{"compound": "tetragonal ordered CdTe0.5Se0.25S0.25", "space_group": "I-42m", "method": "DD-r²SCANH with spin-orbit coupling", "calculated band gap [eV]": 1.5}
{"compound": "Ge3As2Se6", "space_group": "R-3m", "method": "optB86b-vdW", "ΔE_f [eV per atom]": -0.2}